Simulation summary

IrMoO5 (space group Amm2), Ta substituting for Mo, 1 in 4
functional: r2SCAN
lattice parameter a: 3.753 Å
length of lattice vector b: 3.907 Å
lattice constant c: 12.43 Å
average distance from the dopant site to its 6 nearest neighbors: 1.975 Å
ΔV_atom/V_atom: 0.695 %

Zn2Ba2O2SeTe(11-20) surface (space group P3m1), d_slab = 10.5 Å
functional: LDA+U
remark: doubtful: it includes the strain energy of another functional's geometry
surface energy σ: 0.5 J m-2

baddeleyite-type TaNO, substitutional zinc impurity at the tantalum site, 1-in-8 replacement
functional: HSE06
calculated largest spacing between adjacent energy levels near the Fermi level: 1.651 eV
calculated energy of the lowest unoccupied state relative to the highest occupied state: 1.651 eV
total spin moment per cell: 1 μB
largest local spin magnetic moment μ_spin: 0.300 μB
expt.: undoped TaNO (P21/c): band gap = 2.4 eV

Sn3Pb4Se2Te5 (space group Cm), neutral tellurium monovacancy (site 5 of 5), vs. pure elements, 42 atoms/cell
functional: HSE06
remark: doubtful: it includes the strain energy of another functional's geometry
energy of formation: 2.1 eV

GaAuZr (space group P63mc)
functional: PBEsol
minimum optical phonon frequency ω_min at the Γ point (imaginary modes negative): 84.58 cm^-1

Sc3Ru2Cu (space group P4/mmm), (110) surface, 4.5 Å film
functional: r2SCAN
work function: 3.9 eV

Ga2Ti3N(001) surface (space group P4132), d_slab = 8.5 Å
functional: r2SCAN
average nearest-neighbour interatomic distance: 2.192 Å
film thickness (nucleus to nucleus): 7.786 Å
shortest interatomic contact: 1.869 Å

Bi2Mg4N (space group I4/mmm)
functional: PET-OMat-S (machine-learned potential)
minimum optical phonon frequency ω_min at the Γ point (imaginary modes negative): 56.75 cm^-1

CaLaPTe (space group R3m), (11-20) surface, 15.1 Å film
functional: SevenNet-0 (machine-learned potential)
surface energy σ: 0.8 J m-2

Au3RhHf2 (space group P4mm), neutral rhodium monovacancy, calculated in a cell of 24 atoms
functional: v2-sregTM
DOS near E_F (about ±0.4 eV): 0.429 states/eV per atom

V2Hf3Se9Te (space group P3m1), substitutional gallium impurity at the vanadium site (next to 6 Se), 1-in-6 replacement
functional: HSE03
total spin moment per cell: 5.059 μB
largest local spin magnetic moment μ_spin: 1.776 μB

Ni4Pd (space group I4/mmm)
functional: HISS
calculated E_gap: 0.0 eV

InIrY2(110) surface (space group P4/mmm), d_slab = 12.1 Å
functional: r²SCAN+SOC
work function: 3.5 eV

BaHAt(100) surface (space group P4/nmm), d_slab = 11.8 Å
functional: HSEsol
ionization potential (IP): 5.1 eV

CuAu3Mg4 (space group R-3m)
functional: MACE-MPA-0 (machine-learned potential)
incompressibility: 72 GPa

Mo2CuAl3 (space group P63/mmc)
functional: LDA
DOS near E_F (about ±0.4 eV): 0.489 states/eV per atom

LaYPdCu (space group F-43m)
functional: LDA
remark: doubtful: it includes the strain energy of another functional's geometry
ΔE_f: -0.4 eV per atom

A15 AlNb3, substitutional cadmium impurity at the aluminum site, 12.5% Cd-doped
functional: MVS
DOS near E_F (about ±0.4 eV): 1.163 states/eV per atom

Cu5Pt4Ge(100) surface (space group P-1), d_slab = 8.5 Å
functional: HSE06
calculated E_gap: 0.0 eV

Co2HfCSi (space group Cmcm), neutral C vacancy, 30-atom cell
functional: HSE06
DOS near E_F (about ±0.4 eV): 0.427 states/eV per atom

BiYK2S4 (space group P2/m), neutral yttrium antisite on the bismuth site, calculated in a cell of 32 atoms
functional: DD-r²SCANH
calculated largest spacing between adjacent energy levels near the Fermi level: 3.815 eV
calculated energy of the lowest unoccupied state relative to the highest occupied state: 3.815 eV

In5Zr4Sc (space group P4/mmm)
functional: PET-OMat-S (machine-learned potential)
ΔE_f: -0.3 eV per atom

Ti8C3P2N3 (space group P-3m1)
functional: PBEsol
elastic stiffness coefficient c33: 439.7 GPa
elastic stiffness coefficient c44: 201.9 GPa
Poisson's ratio (Voigt–Reuss–Hill average): 0.226

Ga2AuMgBa(100) surface (space group Imm2), d_slab = 6.7 Å
functional: r2SCAN
remark: doubtful
DOS near E_F (about ±0.2 eV): 0.565 states/eV per atom